AM05 predicts that Pt4Cu3Al (space group I4/mmm) (-1% biaxial strain in the (001) plane) has an average DOS within approximately ±0.2 eV of the Fermi level of 0.407 states/eV per atom.

DFT (PBEsol) gives Pb2ScBiO6 (space group Fm-3m) (on the lattice of Ba2ScBiO6) an effective mass of electrons of 0.44 m_0.